Computed values

We ran DFT-LDA on neutral V(As) (site 1 of 4) in ordered In₀.₈Ga₀.₂As₀.₈Sb₀.₂ (space group Cm) (30-atom cell, from the pure elements) (remark: doubtful: it includes the strain energy of another functional's geometry) and found that its defect formation enthalpy ΔH_f is 2.70 eV. When neutral V(As) (site 1 of 2) in Y₈SiAs₄S₃ (space group R3̄m) (32-atom cell, from the pure elements) is calculated with MACE-MPA-0 (machine-learned potential), the defect formation enthalpy ΔH_f is 3.48 eV. We ran SevenNet-l3i5 (machine-learned potential) on neutral V(Ga) (next to 3 N and 1 P) in Al₃Ga₂N₂P₃ (space group P1) (30-atom cell, from the pure elements) and found that its defect formation enthalpy ΔH_f is 2.04 eV. We ran DFT (PBEsol) on neutral V(Au) in InAuSb (space group P3m1) (27-atom cell, from the pure elements) and found that its defect formation enthalpy ΔH_f is 0.50 eV. When a neutral Te-on-Zn antisite in K2ZnTe2 (space group C2/c) (30-atom cell, from the pure elements) is calculated with optB88-vdW (remark: doubtful: it includes the strain energy of another functional's geometry), the defect formation enthalpy ΔH_f is 2.16 eV. When neutral Ni(Mg) in In₃Ni₃Mg₂ (space group P6₃/mcm) (32-atom cell, from the pure elements) is calculated with MACE-MPA-0 (machine-learned potential), the defect formation enthalpy ΔH_f is 0.22 eV. When neutral V(Zn) (site 2 of 2) in Zn₃AuSr₂ (space group Fmmm) (36-atom cell, from the pure elements) is calculated with HSE06 hybrid DFT (remark: doubtful: it includes the strain energy of another functional's geometry), the defect formation enthalpy ΔH_f is 0.66 eV. When neutral V(Pd) (site 2 of 3) in Cu₆Pd₆La (space group C2/m) (26-atom cell, from the pure elements) is calculated with HSE06 hybrid DFT (remark: doubtful: it includes the strain energy of another functional's geometry), the defect formation enthalpy ΔH_f is 1.53 eV. We ran SevenNet-l3i5+D3(BJ) (machine-learned potential) on a neutral Se vacancy (6-fold site) in BaCaZnSe3 (space group Cmcm) (36-atom cell, from the pure elements) and found that its defect formation enthalpy ΔH_f is 3.48 eV. We ran rVV10 on a neutral As-on-S antisite (6-fold site) in Bi4As2S3 (space group P-3m1) (36-atom cell, from the pure elements) and found that its defect formation enthalpy ΔH_f is 1.63 eV. We ran SG4 on neutral Hᵢ in Ag₂Pd₅Zr (space group I4/mmm) (32-atom cell, from the pure elements) (remark: doubtful: it includes the strain energy of another functional's geometry) and found that its defect formation enthalpy ΔH_f is -0.19 eV. We ran DFT (PBEsol) on a neutral Ge vacancy (site 2 of 11) in Sn2Ge11Si3 (space group Pm) (32-atom cell, from the pure elements) (remark: doubtful: a label or description may not fit the structure that was computed) and found that its defect formation enthalpy ΔH_f is 1.43 eV. When neutral V(Sr) in tetragonal NbSrO₃ (40-atom cell, from the pure elements) is calculated with DFT (PBEsol), the defect formation enthalpy ΔH_f is 2.11 eV. When neutral V(As) (site 2 of 2) in Ga₄NAs₃ (space group Amm2) (32-atom cell, from the pure elements) is calculated with r2SCAN meta-GGA, the defect formation enthalpy ΔH_f is 1.91 eV. When neutral B(Pd) in Pd₆Ba₂BSb (space group C2/m) (30-atom cell, from the pure elements) is calculated with MACE-MPA-0 (machine-learned potential), the defect formation enthalpy ΔH_f is 1.48 eV. When neutral V(Ge) (site 6 of 8) in ordered Sn₀.₂Ge₀.₈ (space group Cm) (30-atom cell, Ge-rich) is calculated with DFT-LDA, the defect formation enthalpy ΔH_f is 1.90 eV. We ran DFT (PBEsol) on a neutral Hf vacancy in HfTi5C3 (space group C2/m) (36-atom cell, from the pure elements) and found that its defect formation enthalpy ΔH_f is 5.03 eV. When a neutral W vacancy in ZnWF6 (space group R-3) (32-atom cell, from the pure elements) is calculated with r2SCAN meta-GGA (remark: doubtful), the defect formation enthalpy ΔH_f is 1.50 eV. We ran DFT (PBEsol) on neutral V(Cs) in β-BiCsS₂ (32-atom cell, from the pure elements) and found that its defect formation enthalpy ΔH_f is 3.41 eV. When neutral Nb(Al) (next to 8 Al, 2 Mo, 1 Nb and 1 Ti) in Al₁₂Mo₂NbTi (space group I4/mmm) (32-atom cell, from the pure elements) is calculated with PET-OMat-S (machine-learned potential), the defect formation enthalpy ΔH_f is 1.12 eV. When neutral V(C) (site 2 of 3) in BeB₂C₂ (space group Pmmn) (40-atom cell, from the pure elements) is calculated with DFT-LDA (remark: doubtful: it includes the strain energy of another functional's geometry), the defect formation enthalpy ΔH_f is 4.54 eV. When neutral V(Te) (site 2 of 2) in La₄AsTe₃ (space group R3̄m) (32-atom cell, from the pure elements) is calculated with DFT (PBEsol), the defect formation enthalpy ΔH_f is 3.99 eV. We ran DFT (PBEsol) on neutral Oᵢ in Zn₁₁Sr₃ (space group C2/m) (28-atom cell, Sr-rich) and found that its defect formation enthalpy ΔH_f is -3.25 eV. We ran PET-OMat-S (machine-learned potential) on neutral Sᵢ in CdBeSSe (space group P3m1) (36-atom cell, from the pure elements) and found that its defect formation enthalpy ΔH_f is -0.15 eV. When a neutral Fe vacancy (next to 8 Fe) in Fe7Rh (space group Im-3m) (32-atom cell, Rh-rich) is calculated with PET-OMat-S (machine-learned potential), the defect formation enthalpy ΔH_f is 2.18 eV. When neutral V(S) (site 2 of 3) in Zn₅BeS₃Se₃ (space group Cm) (36-atom cell, from the pure elements) is calculated with DFT (PBEsol) (remark: doubtful: it relaxed to a cell whose proportions differ from the given one's by over 8%), the defect formation enthalpy ΔH_f is 3.62 eV. When neutral V(Hf) in ordered Hf₀.₅Zr₀.₅Sb₀.₅As₀.₅ (space group P6̄m2) (32-atom cell, from the pure elements) is calculated with r2SCAN meta-GGA, the defect formation enthalpy ΔH_f is 2.20 eV. We ran r2SCAN meta-GGA on neutral V(Zr) (site 2 of 5) in Al₃AgZr₁₂ (space group P4/mmm) (32-atom cell, from the pure elements) and found that its defect formation enthalpy ΔH_f is 2.07 eV. When a neutral Sr interstitial in Sr2Al7Si (space group P-4m2) (40-atom cell, from the pure elements) is calculated with HSE06 hybrid DFT (remark: doubtful: it includes the strain energy of another functional's geometry), the defect formation enthalpy ΔH_f is 3.81 eV. We ran HSE06 hybrid DFT on neutral V(Mo) (site 3 of 5) in PtMo₁₂Si₃ (space group Pmmm) (32-atom cell, from the pure elements) (remark: doubtful: it includes the strain energy of another functional's geometry) and found that its defect formation enthalpy ΔH_f is 3.27 eV. We ran r2SCAN+rVV10 on a neutral O vacancy (site 2 of 2) in LiFeTi2O6 (space group R3) (40-atom cell, from the pure elements) (remark: not the ground state; doubtful: it includes the strain energy of another functional's geometry) and found that its defect formation enthalpy ΔH_f is 4.39 eV. We ran HSE06 hybrid DFT on neutral V(Te) in a sheet of RhTeBr (36-atom cell, from the pure elements) (remark: doubtful: it includes the strain energy of another functional's geometry) and found that its defect formation enthalpy ΔH_f is 3.49 eV.